Simulation summary

At the HSE06 ΔSCF on r²SCAN geometries level, the complex formed by C incorporated on the S sublattice and C incorporated on the S sublattice (CS–CS) in 2H-MoS2 (2H polytype, at the measured lattice, charge 0, atom: Mo with 2 C at 2.02 to 2.03 Å and 4 S at 2.40 Å, 2.0 Å from the defect) (remark: such values missed their lab check, which had only other elements) shows a Mo 3d XPS chemical shift relative to the defect-free host of -0.36 eV.